Computed values

| Crystal | Case | Theory | Remark | Result |
|---|---|---|---|---|
| wurtzite-structure Zn0.67Mg0.33O with 4.17% of its cation sites occupied by Sr | stress-free, one quasi-random Zn30Mg16Sr2O48 cell | HSE06 | not checked against measurements | lattice constant a 3.287 Å; lattice constant c 5.205 Å |
| wurtzite-structure GaN with 8.33% of its cation sites occupied by Y | stress-free, one quasi-random Ga44Y4N48 cell | r2SCAN+rVV10 | not checked against measurements | lattice constant a 3.232 Å; lattice constant c 5.210 Å |
| Al0.75Sc0.25N:Ca,Zr (2.08 and 2.08 cat%, respectively), layered hexagonal structure with the layers fixed flat | stress-free, one quasi-random Al34Sc12ZrCaN48 cell | LDA | not checked against measurements | lattice constant a 3.397 Å; lattice constant c 4.237 Å |
| Al,Ce-codoped polar orthorhombic (Pca2_1) HfO2 with Al on 6.25% and Ce on 3.12% of the cation sites and compensating vacancies on 1.56% of the O sites | stress-free, one quasi-random Hf29Al2CeO63 cell | LDA | not checked against measurements | lattice constant a 5.175 Å; lattice constant b 4.974 Å; lattice constant c 4.988 Å |